{"formula": "one adsorbed Ge atom on an Pd(111) substrate", "xc": "DFT-PBEsol", "shortest distance to an Pd atom at the transition state of the lowest-barrier hop [Å]": 2.32, "z_TS − z_top(clean) for the lowest-barrier hop [Å]": 1.74, "net Bader charge at the saddle point of the lowest-energy hopping path [e]": 0.54, "Hirshfeld spin moment (absolute value) of the diffusing adatom at the top of the lowest hopping barrier [μB]": 0.00}